Within RPBE, the (0001) surface of Y3Zr2Sn3 [P63/mcm] (remark: on (0001), next to Zr) is found to have an activation barrier E_a for dissociating gaseous CH4 on the surface, calculated with the RPBE functional of 0.68 eV and a RPBE transition-state energy for CH4 dissociation of 0.68 eV.